Within r2SCAN+rVV10, the etch step (*O)2SiF2 + MeOH(g) → (*O)SiF2(OCH3) + *OH (MeOH breaking the Si-O back bond) on α-quartz SiO2(0001) with 9.7 geminal silanols per nm² (1.44 nm² cell) (remark: charges from the smooth valence density) is found to have a total Bader charge of the atoms that came from the gas (at the transition state) of -0.04 e and a total Bader charge of the atoms that came from the gas (with the products adsorbed) of -0.10 e.